compound & space group & case & theory & remark & result \\
\hline
CoTi$_{2}$ & #139 & at 8 gigapascals & PET-OMat-S (machine-learned potential) & without LO-TO splitting & ω$_{max}$(Γ) 356 cm-1 \\
hcp Ir & P63/mmc & +1.2% biaxial strain in the (11-20) plane & DFT-r2SCAN & - & strain component in the direction normal to (11$\bar{2}$0) -0.844 % \\